DFT results

When Mn substituting for Ni in Ti2Ni2Zn3 (space group R-3m) (1 in 8) is calculated with optPBE-vdW, the density of states within about 0.4 eV of the Fermi level is 0.569 states/eV per atom.